DFT results

Within r²SCAN+rVV10, Cs₂Er₂PaS₆ (C2/m, monoclinic) is found to have a valence-band separation E_v1 − E_v2 within the VBM spin channel of 2.31 eV and a separation of the valence-band edges of the two spin channels of 2.30 eV.